Calculated properties

## monoclinic ZrO2, C replacing O complexed with N replacing O, charge 0, spin 1/2, on the O site with 4 Zr at a mean 2.21 Å and the O site with 3 Zr at a mean 2.09 Å, about C1 symmetry, nucleus: N with 1 C at 1.41 Å and 3 Zr at 2.11 to 2.56 Å, part of the defect and with the most spin
hybrid DFT (HSE06) results
remark: this charge is never the stable one
¹⁴N HFC principal value Aii (lowest in magnitude): -2.74 MHz
principal component of A(¹⁴N) with the second-largest magnitude: -3.48 MHz
principal ¹⁴N hyperfine coupling constant of largest magnitude: 50.9 MHz
core-polarization contribution to the ¹⁴N isotropic hyperfine coupling constant: -18.1 MHz

## wurtzite AlN in P63mc, Mg on Al's site next to Zr on Al's site, charge +1, spin 1/2, about Cs symmetry, nucleus: N with 3 Al at 1.91 Å and 1 Mg at 2.18 Å, with the most spin
hybrid DFT (HSE06) results
¹⁴N HFC principal value Aii (lowest in magnitude): -13.9 MHz
principal component of A(¹⁴N) with the second-largest magnitude: -13.9 MHz
principal ¹⁴N hyperfine coupling constant of largest magnitude: 79.2 MHz
core-polarization contribution to the ¹⁴N isotropic hyperfine coupling constant: -30.8 MHz

## h-BN, Si replacing B complexed with the N vacancy, at the measured lattice, charge +1, spin 1/2, about C2 symmetry, nucleus: N with 2 B at 1.44 to 1.47 Å and 1 Si at 1.71 Å, 2.83 Å from the atom with the most spin, mean of 2 alike
hybrid DFT (HSE06) results
¹⁴N HFC principal value Aii (lowest in magnitude): 4.19 MHz
principal component of A(¹⁴N) with the second-largest magnitude: 4.50 MHz
principal ¹⁴N hyperfine coupling constant of largest magnitude: 8.88 MHz
core-polarization contribution to the ¹⁴N isotropic hyperfine coupling constant: -1.14 MHz

## hexagonal La2O3 in P-3m1, no. 164, Ge replacing La complexed with N replacing O, charge +3, spin 1/2, on the O site with 4 La at a mean 2.39 Å, about C1 symmetry, nucleus: N with 1 O at 1.35 Å, 1 Ge at 1.91 Å and 2 La at 2.71 to 2.86 Å, part of the defect and with the most spin
hybrid DFT (HSE06) results
¹⁴N HFC principal value Aii (lowest in magnitude): -3.59 MHz
principal component of A(¹⁴N) with the second-largest magnitude: -6.51 MHz
principal ¹⁴N hyperfine coupling constant of largest magnitude: 94.0 MHz
core-polarization contribution to the ¹⁴N isotropic hyperfine coupling constant: -33.1 MHz

## β-Si3N4, C replacing Si complexed with Ge replacing Si, charge -1, spin 1/2, about C1 symmetry, nucleus: N with 1 C at 1.44 Å and 2 Si at 1.75 to 1.76 Å, 1.44 Å from the atom with the most spin
hybrid DFT (HSE06) results
¹⁴N HFC principal value Aii (lowest in magnitude): 2.19 MHz
principal component of A(¹⁴N) with the second-largest magnitude: -6.32 MHz
principal ¹⁴N hyperfine coupling constant of largest magnitude: -6.65 MHz
core-polarization contribution to the ¹⁴N isotropic hyperfine coupling constant: -1.70 MHz